K2Pb(OH)6 (space group R-3) / DFT (r2SCAN) / highest polar longitudinal optical phonon frequency 3521 cm⁻¹
HfCa3Si2O9 (space group P2_1/c) / DFT (r2SCAN) / highest polar longitudinal optical phonon frequency 1092 cm⁻¹
InAuTe2 (space group I-42m) / r²SCAN and r²SCAN+rVV10 / highest polar longitudinal optical phonon frequency 195 cm⁻¹
LaCrO3 (space group Pm-3m) / r²SCAN+U and HSE06 / highest polar longitudinal optical phonon frequency 776 cm⁻¹
PbRb4O4 (space group P-1) / DFT (r2SCAN) / highest polar longitudinal optical phonon frequency 565 cm⁻¹
Bi3GaS6 (space group Cmc21) / r²SCAN and r²SCAN+rVV10 / highest polar longitudinal optical phonon frequency 373 cm⁻¹
AlAgGeS4 (space group I-4) / DFT (r2SCAN) / highest polar longitudinal optical phonon frequency 471 cm⁻¹
MgZnSe2 (space group Pmn21) / r²SCAN and r²SCAN+rVV10 / highest polar longitudinal optical phonon frequency 331 cm⁻¹
Sn2Pt2NbSc (space group Pmn2_1) / DFT (r2SCAN) / highest polar longitudinal optical phonon frequency 263 cm⁻¹
CdAsP (space group I212121) / DFT (r2SCAN) / highest polar longitudinal optical phonon frequency 365 cm⁻¹
In2Te2S (space group Imm2) / r²SCAN and r²SCAN+rVV10 / highest polar longitudinal optical phonon frequency 359 cm⁻¹
In4Sn3O12 (space group P1) / DFT (r2SCAN) / highest polar longitudinal optical phonon frequency 716 cm⁻¹